{"compound": "monoclinic Br3 I1 Mg4 Se2", "space_group": "Cm", "method": "rVV10", "formation energy [eV per atom]": -1.5}
{"compound": "orthorhombic Cu2 Ge1 S1 Se2", "space_group": "Imm2", "method": "DFT (PBEsol)", "formation energy [eV per atom]": -0.3}
{"compound": "MgHf2C", "space_group": "R-3m", "method": "DFT-LDA", "remark": "doubtful: it includes the strain energy of another functional's geometry", "formation energy [eV per atom]": -0.5}
{"compound": "rhombohedral Sr2PdAl intermetallic", "space_group": "R3m", "method": "HSE06 hybrid DFT", "remark": "doubtful: it includes the strain energy of another functional's geometry", "formation energy [eV per atom]": -0.5}